Calculated properties

Crystal & Space group & System & Theory & Result & measured \\
\hline
ω-Zr & P6/mmm & (0001) surface, t_film = 8.4 Å & r2SCAN meta-GGA & work function Φ 3.4 eV & Zr (α, P63/mmc): work function 4.05 eV \\
silver subfluoride (Ag2F) & P-3m1 & - & r2SCAN+D3(BJ) & density of electronic states g(E) within roughly 0.2 eV on either side of the Fermi level 0.110 states/eV per atom & - \\